Computed values

| crystal | space group | method | volume [A^3/atom] |
|---|---|---|---|
| trigonal ordered AlAs<sub>0.25</sub>Sb<sub>0.75</sub> | P3m1, No. 156 | PET-MAD-S 1.6 (machine-learned potential) | 27.9 |